Calculated properties

formula  space group  functional  calculated minimum direct band gap (G0W0+SOC) [eV]  calculated energy difference between the lowest direct and fundamental quasiparticle gaps (G₀W₀ including spin–orbit coupling) [eV]
ordered Sn₀.₅Si₀.₅Se₂  #121  G0W0@r²SCAN (with r²SCAN's spin-orbit coupling added)  1.63  0.15
α-PbO2-type tin dioxide  #60  G0W0@r²SCAN (with r²SCAN's spin-orbit coupling added)  3.60  0.00